Computed values

Pt2AgCu4 (space group R3m) by r2SCAN -> formation energy per atom -0.06 eV per atom
Ta2TiWCo8 (space group P-4m2), at 8 GPa by r2SCAN -> electronic density of states near the Fermi level (within about 0.4 eV) 1.054 states/eV per atom, spin polarization around the Fermi energy -13.57 %, largest on-site spin moment 1.478 Bohr magnetons
CoGe2 (space group C2/m) by RPA@r²SCAN (remark: doubtful: it includes the strain energy of another functional's geometry) -> formation energy per atom -0.01 eV per atom
ZrSn2S4Se2 (space group Cm) by rev-vdW-DF2 -> formation energy per atom -0.80 eV per atom
GeSn8C (space group R3m) by MS-PBEl (remark: doubtful: it includes the strain energy of another functional's geometry) -> formation energy per atom 0.39 eV per atom
CTe2 (space group Ibam) by HSE06+D3(BJ) -> cell volume per atom 29.8 Å3/atom
BaMnOsO6 (space group P-31m) by TASK -> electronic density of states near the Fermi level (within about 0.4 eV) 0.434 states/eV per atom, spin polarization around the Fermi energy 34.50 %, largest on-site spin moment 2.807 Bohr magnetons
Mn3IrRhS8 (space group Cm), at 4 GPa by PBEsol -> electronic density of states near the Fermi level (within about 0.4 eV) 0.497 states/eV per atom, spin polarization around the Fermi energy -7.70 %, largest on-site spin moment 3.734 Bohr magnetons
TaCoIrAl5 (space group Pmm2) by MACE-MPA-0 (machine-learned potential) (remark: without LO-TO splitting) -> maximum zone-center phonon frequency (no LO-TO splitting) 364 cm^-1
MnV4Co2Pd (space group I4/mmm), on the lattice of MnFe4Co2Pd by PBEsol+DMFT -> calculated band gap 0.00 eV
Mg3CdHf4Co6 (space group Pm) by r2SCAN -> cell volume per atom 16.0 Å3/atom
PtPdAgGa (space group P4mm) by PBEsol -> θ_D^el 278.0 K
IrSn4 (space group P3_121) by r²SCAN+rVV10 -> formation energy per atom -0.20 eV per atom
SiSTe (space group P2/m) by r²SCAN+rVV10 -> formation energy per atom -0.26 eV per atom
Ti6O (space group P-31m), -2.4% biaxial strain in the (11-20) plane by r2SCAN -> electronic density of states near the Fermi level (within about 0.2 eV) 0.698 states/eV per atom, average in-plane normal stress (+ tensile, − compressive) -6.500 GPa
Pb2Zn3Te5 (space group R3m), at 3 GPa by r2SCAN -> directional harmonic mean hole mass ⟨1/m_h*⟩⁻¹ 0.372 m_e
C8H2I4O4 (space group C2/m), at 4.5 GPa by rVV10 -> cell volume per atom 15.2 Å3/atom
rock-salt YSe (space group Fm-3m) by GW (G₀W₀@PBE) -> electronic density of states near the Fermi level (within about 0.2 eV) 0.493 states/eV per atom, Fermi velocity averaged over the Fermi surface 8.621 10⁵ m/s
AlGaIn6N6Sb2 (space group Cm) by PBEsol -> electronic density of states near the Fermi level (within about 0.4 eV) 0.204 states/eV per atom
TaWIrNi5 (space group Amm2) by PBEsol -> cell volume per atom 12.2 Å3/atom
Ba2Cl3Br (space group P-3m1) by PBEsol -> effective mass of electrons 0.42 m_e
Sc2OS2 (space group P4/nmm) by r2SCAN -> lattice parameter a 3.630 Å, unit-cell parameter c 13.10 Å, calculated density 3.270 g/cm3, mean nearest-neighbour distance 2.292 Å, shortest bond length from S to its first coordination sphere 2.345 Å, longest S bond length in the first coordination shell 2.825 Å
Ga2Ge2Te7 (space group C2/m) by PBEsol -> formation energy per atom 0.09 eV per atom
Sc2TaPO8 (space group Cmmm), at 6 GPa by HSE06 -> lattice parameter a 6.382 Å, cell length b 6.559 Å, unit-cell parameter c 5.923 Å, calculated density 5.757 g/cm3, mean nearest-neighbour distance 1.814 Å, Sc-site bond length averaged over the 6 nearest neighbours 2.069 Å